[DFT (PBEsol)] cubic Fe1 La1 O6 Ra2 [Fm-3m] (remark: not the ground state): magnetization M = 0.3 μB per atom
[DFT-LDA] ScTiFe2Re2 [Imm2]: magnetization M = 0.5 μB per atom
[DFT (PBEsol)] orthorhombic Ag5 Cr1 [Cmmm]: magnetization M = 0.7 μB per atom
[HSE06 hybrid DFT] MnBiSbO6 [P312]: magnetization M = 0.6 μB per atom
[LDA+SOC] RuCu2Ag [F-43m]: magnetization M = 0.3 μB per atom
[r2SCAN meta-GGA] cubic Co1 V1 [Pm-3m]: magnetization M = 1.0 μB per atom
[DFT (PBEsol)] tetragonal diiron carbide [I4/mcm]: magnetization M = 1.1 μB per atom; vs observed: Fe2C (ε): saturation moment per atom = 1.15 μB
[SCAN+rVV10] monoclinic C2 Co1 N2 S2 [C2/m], at p = 2 GPa: magnetization M = 0.4 μB per atom
[HSE06 hybrid DFT] cubic CsVF3: magnetization M = 0.0 μB per atom
[PBEsol+SOC] orthorhombic Ir1 Mn1 Nb1 Ni1 [Pmmm]: magnetization M = 0.6 μB per atom
[r2SCAN+rVV10] tetragonal Co1 Ni5 [P4/mmm], -0.8% [110] uniaxial strain: magnetization M = 0.9 μB per atom
[optB86b-vdW] Cu3Mn [R-3m] (remark: not the ground state): magnetization M = 0.9 μB per atom